Computed values

crystal & system & theory & remark & combined contribution of all nitrogen atoms to the net spin magnetisation [electrons] & combined contribution of all palladium atoms to the net spin magnetisation [electrons] & combined contribution of all silicon atoms to the net spin magnetisation [electrons] \\
\hline
β-Si$_{3}$N$_{4}$ & Pd incorporated on the Si sublattice (PdSi), charge -1, spin 3/2, about Cs symmetry & HSE06 & the ground state is unsure & 1.32 & 1.55 & 0.13 \\